Relaxed structures from a DFT study of Ti substituting for W at the coincidence interface of tetragonal WSi2(110) with Si-terminated 3C-SiC(111)

They can include metastable forms and reference structures, such as a clean host or a free molecule. Learned potentials proposed many of the starting structures, and made any amorphous part.

A slab (C36Si84TiW23, net moment 8.7 μB), relaxed in r2SCAN with the first 30 atoms held:
144
Lattice="9.0288 0 0 4.4595 7.8506 0 0 0 34.72" pbc="T T F"
Si 7.448 2.585 14.011
Si 13.433 7.814 14.011
Si 4.469 2.589 14.061
Si 10.497 2.604 14.068
Si 5.922 5.197 14.061
Si 11.966 5.221 14.061
Si 8.931 5.202 14.188
Si 7.412 7.81 14.188
Si 10.431 7.822 14.177
C 8.975 1.719 14.557
C 4.418 4.321 14.622
C 2.96 1.752 14.811
C 5.986 1.759 14.758
C 7.391 4.272 14.752
C 10.493 4.323 14.811
C 5.844 6.931 14.752
C 8.92 6.942 14.765
C 11.994 6.95 14.758
Si 8.912 1.682 16.43
Si 4.374 4.296 16.503
Si 4.36 1.635 16.777
W 6.633 2.964 16.818
Si 11.082 5.598 16.777
W 4.332 6.918 16.818
Si 2.108 0.339 16.876
Si 6.671 0.378 16.922
W 2.113 2.98 16.853
Si 8.843 4.28 16.876
Si 6.616 5.601 16.881
W 8.863 6.908 16.993
Si 4.46 2.591 6.5
Si 7.47 2.596 6.519
Si 10.482 2.596 6.518
Si 5.953 5.215 6.507
Si 8.958 5.214 6.513
Si 11.963 5.213 6.5
Si 7.436 7.828 6.513
Si 10.44 7.826 6.509
Si 13.454 7.827 6.519
C 2.962 1.72 7.138
C 5.965 1.719 7.133
C 8.979 1.72 7.139
C 4.446 4.337 7.113
C 7.456 4.34 7.141
C 10.465 4.34 7.138
C 5.935 6.954 7.141
C 8.941 6.954 7.145
C 11.948 6.952 7.133
Si 2.961 1.717 9.036
Si 5.96 1.715 9.032
Si 8.976 1.719 9.038
Si 4.443 4.336 9.01
Si 7.455 4.34 9.04
Si 10.463 4.34 9.036
Si 11.943 6.949 9.032
Si 5.934 6.952 9.04
Si 8.938 6.952 9.043
C 5.945 3.463 9.648
C 4.426 6.072 9.648
C 1.459 0.846 9.667
C 4.463 0.838 9.685
C 7.467 0.841 9.655
C 2.947 3.465 9.654
C 8.964 3.465 9.667
C 7.441 6.081 9.689
C 10.441 6.08 9.685
Si 7.463 0.839 11.543
Si 2.947 3.465 11.542
Si 5.946 3.46 11.534
Si 4.424 6.075 11.534
Si 1.458 0.847 11.559
Si 4.459 0.829 11.589
Si 8.964 3.464 11.559
Si 7.442 6.081 11.593
Si 10.431 6.082 11.589
C 7.451 2.586 12.139
C 13.436 7.815 12.139
C 4.448 2.577 12.179
C 10.484 2.597 12.177
C 5.933 5.203 12.176
C 11.945 5.209 12.179
C 10.436 7.824 12.243
C 8.94 5.187 12.251
C 7.405 7.826 12.251
Si 10.027 2.331 19.028
Si 3.221 3.625 19.024
W 3.253 1.014 19.133
W 7.769 1.017 19.143
Si 5.502 2.343 19.058
Si 7.74 3.605 19.078
W 5.478 4.938 19.119
W 9.995 4.943 19.135
Si 7.727 6.247 19.144
Si 12.261 6.241 19.057
Si 5.435 7.564 19.079
Si 9.983 7.56 19.142
Si 2.134 0.367 21.356
Si 6.657 0.37 21.357
Si 4.368 1.667 21.359
Si 8.889 1.669 21.367
W 2.111 2.976 21.376
W 6.622 2.979 21.379
Si 4.36 4.288 21.353
Si 8.881 4.289 21.361
Si 6.588 5.585 21.359
Si 11.113 5.589 21.363
W 4.338 6.9 21.379
W 8.851 6.905 21.399
W 3.251 1.016 23.643
W 7.768 1.016 23.638
Si 5.503 2.326 23.627
Si 10.02 2.331 23.638
Si 3.225 3.631 23.635
Si 7.749 3.633 23.64
W 5.479 4.939 23.637
W 9.996 4.94 23.636
Si 7.733 6.247 23.644
Si 12.242 6.248 23.641
Si 5.459 7.555 23.626
Si 9.976 7.553 23.645
Si 2.133 0.364 25.915
Si 6.651 0.368 25.923
Si 4.369 1.665 25.915
Si 8.883 1.664 25.921
W 2.099 2.994 25.906
W 6.621 2.976 25.876
Si 4.365 4.289 25.92
Si 6.594 5.59 25.922
W 4.341 6.905 25.875
W 8.863 6.886 25.906
Si 8.895 4.299 25.957
Si 11.096 5.58 25.956
W 3.252 1.013 28.038
W 7.766 1.017 28.059
Si 7.707 3.612 28.124
W 5.478 4.94 28.058
Si 12.28 6.274 28.124
Si 5.53 2.341 28.21
Si 10.074 2.275 28.213
Si 3.244 3.555 28.213
Si 7.716 6.321 28.213
Si 5.431 7.539 28.211
Si 9.919 7.603 28.213
Ti 9.995 4.94 28.3

A slab (C36Si84TiW23, net moment 8.7 μB), relaxed in r2SCAN with the first 30 atoms held:
144
Lattice="9.0288 0 0 4.4595 7.8506 0 0 0 34.72" pbc="T T F"
Si 7.448 2.585 14.011
Si 13.433 7.814 14.011
Si 4.469 2.589 14.061
Si 10.497 2.604 14.068
Si 5.922 5.197 14.061
Si 11.966 5.221 14.061
Si 8.931 5.202 14.188
Si 7.412 7.81 14.188
Si 10.431 7.822 14.177
C 8.975 1.719 14.557
C 4.418 4.321 14.622
C 2.96 1.752 14.811
C 5.986 1.759 14.758
C 7.391 4.272 14.752
C 10.493 4.323 14.811
C 5.844 6.931 14.752
C 8.92 6.942 14.765
C 11.994 6.95 14.758
Si 8.912 1.682 16.43
Si 4.374 4.296 16.503
Si 4.36 1.635 16.777
W 6.633 2.964 16.818
Si 11.082 5.598 16.777
W 4.332 6.918 16.818
Si 2.108 0.339 16.876
Si 6.671 0.378 16.922
W 2.113 2.98 16.853
Si 8.843 4.28 16.876
Si 6.616 5.601 16.881
W 8.863 6.908 16.993
Si 4.46 2.591 6.5
Si 7.47 2.596 6.519
Si 10.482 2.595 6.518
Si 5.953 5.214 6.507
Si 8.958 5.214 6.513
Si 11.963 5.213 6.5
Si 7.436 7.827 6.513
Si 10.441 7.826 6.509
Si 13.454 7.827 6.519
C 2.962 1.719 7.138
C 5.965 1.719 7.133
C 8.979 1.72 7.139
C 4.446 4.337 7.113
C 7.456 4.34 7.141
C 10.465 4.34 7.138
C 5.935 6.954 7.141
C 8.941 6.954 7.145
C 11.948 6.952 7.133
Si 2.961 1.717 9.036
Si 5.96 1.715 9.032
Si 8.976 1.719 9.038
Si 4.443 4.336 9.01
Si 7.455 4.34 9.04
Si 10.463 4.34 9.036
Si 11.943 6.949 9.032
Si 5.934 6.952 9.04
Si 8.938 6.952 9.043
C 5.945 3.463 9.648
C 4.426 6.072 9.648
C 1.459 0.846 9.667
C 4.463 0.838 9.685
C 7.467 0.841 9.655
C 2.947 3.465 9.654
C 8.964 3.465 9.667
C 7.442 6.081 9.689
C 10.441 6.08 9.685
Si 7.463 0.839 11.543
Si 2.946 3.465 11.542
Si 5.946 3.46 11.534
Si 4.424 6.075 11.534
Si 1.458 0.847 11.559
Si 4.459 0.829 11.589
Si 8.964 3.464 11.559
Si 7.442 6.081 11.593
Si 10.431 6.082 11.589
C 7.451 2.586 12.139
C 13.436 7.815 12.139
C 4.448 2.577 12.179
C 10.484 2.597 12.177
C 5.933 5.203 12.176
C 11.945 5.209 12.178
C 10.436 7.824 12.243
C 8.94 5.187 12.251
C 7.405 7.825 12.251
Si 10.027 2.331 19.026
Si 3.221 3.625 19.023
W 3.254 1.014 19.136
W 7.766 1.019 19.145
Si 5.503 2.342 19.058
Si 7.739 3.604 19.08
W 5.48 4.936 19.12
W 9.995 4.942 19.137
Si 7.727 6.247 19.142
Si 12.262 6.242 19.059
Si 5.435 7.563 19.08
Si 9.983 7.56 19.141
Si 2.132 0.365 21.364
Si 6.66 0.367 21.356
Si 4.368 1.667 21.362
Si 8.891 1.665 21.365
W 2.11 2.978 21.378
W 6.622 2.978 21.399
Si 4.358 4.291 21.352
Si 8.88 4.288 21.36
Si 6.586 5.588 21.357
Si 11.116 5.59 21.366
W 4.339 6.901 21.377
W 8.853 6.902 21.401
W 3.254 1.017 23.639
W 7.776 1.003 23.649
Si 5.501 2.324 23.648
Si 10.023 2.325 23.634
Si 3.226 3.631 23.631
Si 7.747 3.631 23.648
W 9.994 4.938 23.639
W 5.472 4.951 23.649
Si 7.73 6.252 23.641
Si 12.252 6.253 23.644
Si 5.455 7.552 23.643
Si 9.977 7.553 23.641
Si 2.126 0.359 25.935
Si 6.641 0.37 25.922
Si 4.365 1.662 25.93
Si 8.884 1.676 25.921
W 2.11 2.977 25.889
W 6.624 2.977 25.895
Si 4.365 4.278 25.921
Si 8.883 4.291 25.93
Si 6.607 5.583 25.922
Si 11.122 5.595 25.935
W 8.854 6.902 25.889
Ti 4.34 6.902 25.961
W 7.783 0.986 28.043
W 5.466 4.966 28.043
W 3.257 1.017 28.067
W 9.992 4.936 28.067
Si 5.543 2.347 28.234
Si 10.057 2.339 28.222
Si 3.191 3.614 28.223
Si 7.705 3.606 28.234
Si 7.766 6.276 28.223
Si 9.942 7.527 28.223
Si 12.273 6.264 28.314
Si 5.435 7.539 28.314

A slab (C36Si84TiW23, net moment 4.8 μB), relaxed in r2SCAN with the first 30 atoms held:
144
Lattice="9.0288 0 0 4.4595 7.8506 0 0 0 34.72" pbc="T T F"
Si 7.448 2.585 14.011
Si 13.433 7.814 14.011
Si 4.469 2.589 14.061
Si 10.497 2.604 14.068
Si 5.922 5.197 14.061
Si 11.966 5.221 14.061
Si 8.931 5.202 14.188
Si 7.412 7.81 14.188
Si 10.431 7.822 14.177
C 8.975 1.719 14.557
C 4.418 4.321 14.622
C 2.96 1.752 14.811
C 5.986 1.759 14.758
C 7.391 4.272 14.752
C 10.493 4.323 14.811
C 5.844 6.931 14.752
C 8.92 6.942 14.765
C 11.994 6.95 14.758
Si 8.912 1.682 16.43
Si 4.374 4.296 16.503
Si 4.36 1.635 16.777
W 6.633 2.964 16.818
Si 11.082 5.598 16.777
W 4.332 6.918 16.818
Si 2.108 0.339 16.876
Si 6.671 0.378 16.922
W 2.113 2.98 16.853
Si 8.843 4.28 16.876
Si 6.616 5.601 16.881
W 8.863 6.908 16.993
Ti 10.418 4.327 4.721
Si 4.446 2.6 6.504
Si 7.501 2.615 6.513
Si 10.488 2.59 6.486
Si 5.957 5.21 6.529
Si 8.956 5.218 6.482
Si 11.968 5.213 6.469
Si 7.444 7.831 6.539
Si 10.441 7.804 6.51
Si 13.452 7.832 6.534
C 5.975 1.721 7.087
C 8.986 1.719 7.149
C 4.448 4.34 7.12
C 5.936 6.955 7.141
C 11.953 6.95 7.137
C 2.964 1.718 7.151
C 7.459 4.347 7.157
C 10.47 4.339 7.173
C 8.94 6.954 7.159
Si 2.963 1.719 9.041
Si 5.963 1.716 9.016
Si 8.979 1.721 9.041
Si 4.441 4.335 9.012
Si 7.457 4.341 9.045
Si 10.461 4.34 9.026
Si 11.942 6.947 9.031
Si 5.935 6.953 9.046
Si 8.94 6.952 9.048
C 5.944 3.461 9.646
C 1.461 0.847 9.672
C 4.468 0.841 9.683
C 7.467 0.841 9.65
C 2.945 3.467 9.658
C 8.964 3.465 9.674
C 4.426 6.072 9.651
C 7.442 6.082 9.696
C 10.441 6.079 9.689
Si 7.462 0.839 11.54
Si 2.946 3.466 11.541
Si 5.946 3.458 11.532
Si 4.424 6.075 11.535
Si 1.459 0.847 11.562
Si 4.463 0.831 11.588
Si 8.964 3.464 11.56
Si 7.443 6.082 11.596
Si 10.431 6.082 11.588
C 7.451 2.586 12.142
C 13.435 7.816 12.14
C 4.448 2.577 12.181
C 10.485 2.598 12.181
C 5.933 5.202 12.177
C 11.945 5.209 12.182
C 10.437 7.824 12.245
C 8.941 5.188 12.255
C 7.406 7.827 12.253
Si 10.027 2.331 19.028
Si 3.222 3.625 19.024
W 3.253 1.014 19.13
W 7.769 1.017 19.141
Si 5.503 2.343 19.058
Si 7.74 3.605 19.077
W 5.478 4.938 19.116
W 9.995 4.943 19.132
Si 7.726 6.247 19.144
Si 12.262 6.242 19.055
Si 5.435 7.564 19.08
Si 9.984 7.561 19.142
Si 2.133 0.366 21.36
Si 6.658 0.371 21.353
Si 4.37 1.667 21.362
Si 8.889 1.67 21.364
W 2.113 2.973 21.363
W 6.623 2.98 21.38
Si 4.359 4.288 21.351
Si 8.881 4.29 21.361
Si 6.588 5.585 21.354
Si 11.113 5.589 21.363
W 4.337 6.901 21.38
W 8.85 6.908 21.393
W 3.251 1.017 23.646
W 7.772 1.023 23.633
Si 5.505 2.332 23.63
Si 10.023 2.333 23.636
Si 3.222 3.63 23.633
W 5.471 4.939 23.633
W 10.001 4.931 23.613
Si 7.731 6.238 23.635
Si 5.453 7.556 23.628
Si 9.985 7.55 23.636
Si 7.753 3.637 23.653
Si 12.237 6.246 23.654
W 8.862 6.887 25.845
Si 2.143 0.332 25.916
Si 6.667 0.39 25.912
Si 4.393 1.641 25.916
Si 8.908 1.696 25.906
W 2.116 2.966 25.921
W 6.635 3.002 25.895
Si 4.325 4.283 25.905
Si 6.567 5.587 25.911
W 4.312 6.905 25.895
Si 8.915 4.313 25.987
Si 11.076 5.57 25.986
W 3.365 0.819 28.036
W 7.862 1.131 28.046
W 5.331 4.914 28.045
Si 7.721 6.114 28.114
Si 10.098 7.496 28.114
Si 5.55 2.287 28.199
Si 7.591 3.681 28.246
Si 12.278 6.408 28.246
Si 5.469 7.495 28.199
Si 10.22 2.193 28.251
Si 3.244 3.388 28.25
